Calculated properties

According to DFT (PBEsol), tetragonal Sc3Mn2Ag in P4/mmm has a C13 of 72.49 GPa, a C33 of 101.9 GPa, a C44 of 53.10 GPa, a largest local spin magnetic moment μ_spin of 1.945 μB, a Poisson's ratio ν_H in the Hill approximation of 0.312 and a longitudinal sound speed in the polycrystalline material of 4.872 km s⁻¹.